{"compound": "Zr2Cr3Ir", "space_group": "R-3m", "method": "SevenNet-l3i5 (machine-learned potential)", "enthalpy of formation [eV/atom]": -0.3}